DFT results

Task: estimate the PET-OMat-S (machine-learned potential) result for Zn2InPN4 (space group Pmn21).
Answer: E$_{form}$ -0.34 eV per atom